Crystal & System & Functional & Remark & Result \\
\hline
pristine Pt(111) surface & reaction F* + H* → HF (ligand's removal by adsorbed hydrogen; following HF → F* + H*), surface supercell of 1.07 nm² & RPBE//r2SCAN+rVV10 & not checked against measurements; its electronic state is in doubt & reaction energy to the separated products -0.75 eV; surface reaction energy excluding product desorption -0.70 eV; E_des (product) -0.05 eV \\
CH2CF2* → CHCF2* + H* on Ir(100) & - & rev-vdW-DF2 & not checked against measurements & reaction energy relative to isolated adsorbed species, without coadsorbate interactions -0.22 eV \\